Calculated properties

With r²SCAN, we obtain for Mg2AgZnGa (P21/m) an Ag 4d PDOS at EF (states/eV/Ag atom) of 0.030, a Zn 3d PDOS at EF (states/eV/Zn atom) of 0.006, a Ga 4s PDOS at EF (states/eV/Ga atom) of 0.070 and a Ga 4p PDOS at EF (states/eV/Ga atom) of 0.37. With r²SCAN, we obtain for ScRhAl (P-62m) a Sc 3d PDOS at EF (states/eV/Sc atom) of 0.75, a Rh 4d PDOS at EF (states/eV/Rh atom) of 0.34 and an Al 3p PDOS at EF (states/eV/Al atom) of 0.50. With r²SCAN, we obtain for Zr2IrZn16 (R3m) a Zr 4d PDOS at EF (states/eV/Zr atom) of 0.89, an Ir 5d PDOS at EF (states/eV/Ir atom) of 0.43 and a Zn 3d PDOS at EF (states/eV/Zn atom) of 0.007. With r²SCAN, we obtain for Y4BSe2S (I-4m2) an Y 4d PDOS at EF (states/eV/Y atom) of 0.36, a B 2p PDOS at EF (states/eV/B atom) of 0.25, a Se 4p PDOS at EF (states/eV/Se atom) of 0.046 and a S 3p PDOS at EF (states/eV/S atom) of 0.036.